Formula & Space group & Method & Result \\
\hline
VCo2Ni8 & C2/m & r2SCAN & electronic DOS at the Fermi energy 0.88 per eV per atom \\
monoclinic ordered K$_{0.5}$Na$_{0.5}$LaBr$_4$ & No. 10 & r2SCAN+rVV10 shifted to the HSE06 gap & RI at 589 nm (vibration direction 35° from a) 1.77; refractive index for 589 nm light polarised parallel to the b-axis 1.83; refractive index (589 nm, 38° from c) 1.86 \\
rhombohedral CuPd$_3$Mg$_4$ & No. 166 & r2SCAN & average partial charge on magnesium by Bader partitioning 1.58 e; average partial charge on palladium by Bader partitioning -1.74 e; average partial charge on copper by Bader partitioning -1.08 e \\
monoclinic Ga$_{11}$InAg & No. 12 & r2SCAN & zz component of the Ag electric-field-gradient tensor in its principal axis system -2.25 ×10²¹ V/m²; η of the EFG at Ag 0.72; zz component of the In electric-field-gradient tensor in its principal axis system 9.49 ×10²¹ V/m²; η of the EFG at In 0.45; In quadrupolar coupling magnitude 177 MHz; frequency of the uppermost In NQR line 29.0 MHz \\
CoGeRuO6 & P-31c & r2SCAN+U & cobalt 3d occupation number per atom 7.1; barycentre of the filled part of the Co 3d band referenced to the Fermi energy -3.01 eV; germanium 4s occupation number per atom 0.6; barycentre of the filled part of the Ge 4s band referenced to the Fermi energy -7.87 eV; germanium 4p occupation number per atom 0.8; barycentre of the filled part of the Ge 4p band referenced to the Fermi energy -5.43 eV \\
monoclinic Nb$_3$O$_7$F & No. 8 & r2SCAN & C11 399 GPa; C12 159 GPa; C13 67.9 GPa; C22 383 GPa; C23 74.2 GPa; C33 274 GPa \\
tetragonal Ir$_3$Nb$_2$Ta & No. 123 & r2SCAN & ε$_2$^inter(0.5 eV) 44; ε$_2$^inter(0.75 eV) 24; ε$_2$^inter(1 eV) 15; ε$_2$^inter(1.25 eV) 6.6; ε$_2$^inter(1.5 eV) 5.9; ε$_2$^inter(2 eV) 21 \\
CuAu-ordered Ga2SbAs & P-4m2 & r2SCAN+rVV10 & Sb quadrupolar coupling magnitude 40.2 MHz; frequency of the uppermost Sb NQR line 12.1 MHz; zz component of the As electric-field-gradient tensor in its principal axis system -2.28 ×10²¹ V/m²; η of the EFG at As 0.00; As quadrupolar coupling magnitude 17.1 MHz; frequency of the uppermost As NQR line 8.57 MHz \\
hexagonal Sn$_2$Al$_3$CuSc$_3$ & No. 189 & r2SCAN & average partial charge on scandium by Bader partitioning 1.46 e; average partial charge on copper by Bader partitioning -2.25 e; average partial charge on aluminum by Bader partitioning 0.68 e; average partial charge on tin by Bader partitioning -2.09 e \\
V6Mn5Ir & Immm & r2SCAN & J$_s$ 0.086 T; spin polarization P at the Fermi energy 11 % \\
monoclinic Ti$_2$PuCaO$_6$ & No. 7 & r2SCAN+U & net magnetization 0.00 Bohr magnetons per atom \\
monoclinic La$_4$As$_3$S & No. 13 & r2SCAN+rVV10 & d$_{NN}$(La–As) 3.04 angstrom; d$_{NN}$(La–S) 3.04 angstrom \\